DFT results

Pd1 Pt7 Te12 (Pm) by r²SCAN (remark: doubtful: it includes the strain energy of another functional's geometry) → mixing energy relative to Pt2Te3 and Pd2Te3 in the R-3m structure 5.820 meV per atom
Pd5 Pt3 Te12 (Pm) by OFR2 (remark: doubtful: it includes the strain energy of another functional's geometry) → mixing energy relative to Pt2Te3 and Pd2Te3 in the R-3m structure 8.927 meV per atom